| compound | space group | case | theory | remark | result |
|---|---|---|---|---|---|
| YNi2Cu4 | I4/mmm | - | HSE06 | - | lowest optical phonon at the zone centre (negative if imaginary) 82.12 cm⁻¹ |
| HfFe2Pd9 | P-3m1, #164 | - | WC | not the ground state | density of states within about 0.4 eV of the Fermi level 0.864 states/eV per atom; spin polarisation near the Fermi level -37.09 %; largest spin moment on one atom 3.397 μB |
| WVGe2Si2 | Amm2, #38 | - | PET-OMat-S (machine-learned potential) | - | bulk modulus 167 GPa |
| CuCd2AlS4 | I-4 | on the lattice of CuHg2AlS4 | PET-OMAD-S (machine-learned potential) | without LO-TO splitting | highest zone-center phonon 420 cm-1 |
| V3Cr | P4/mmm, #123 | - | optPBE-vdW | - | volume 12.9 Å³/atom |
| Li4CaSb2 | R-3m, #166 | - | r2SCAN | - | volume 21.9 Å³/atom |
| BaOCl | C2/m | - | rev-vdW-DF2 | - | lowest optical phonon at the zone centre (negative if imaginary) 70.70 cm⁻¹ |
| Ag3AuAl4 | I4mm, #107 | - | EAM (force field) | - | highest zone-centre vibration of the computed cell 235.7 cm⁻¹ |
| SrCaMgP2 | Cmc21 | - | PET-MAD-S 1.6 (machine-learned potential) | - | lowest optical phonon at the zone centre (negative if imaginary) 89.96 cm⁻¹; mean lattice thermal conductivity at 300 K 2.804 W/(m K); mean lattice thermal conductivity at 300 K with a single isotope of each element 2.830 W/(m K) |
| ZnBiI | Cmcm, #63 | +1.6% uniaxial strain parallel to [001] | BEEF-vdW | without LO-TO splitting | highest zone-center phonon 174 cm-1 |
| MgCuNiAl | F-43m, #216 | - | LAK | - | formation energy -0.27 eV/atom |
| MgAl2HfN4 | P2/m, #10 | - | r2SCAN | - | hole mass (harmonic mean over directions) 0.488 m_e; highest zone-centre vibration of the computed cell 750.6 cm⁻¹ |